DFT results

Sc2InSe in No. 194 by r2SCAN+rVV10 -> area fraction of {0001} facets in the Wulff shape 3.4 %
WRu7 in No. 187 by r²SCAN -> area fraction of {0001} facets in the Wulff shape 13.8 %
Hf6ON2 in P-31m by r²SCAN -> area fraction of {0001} facets in the Wulff shape 10.7 %
Mg7Sn in No. 187 by r²SCAN -> area fraction of {0001} facets in the Wulff shape 22.2 %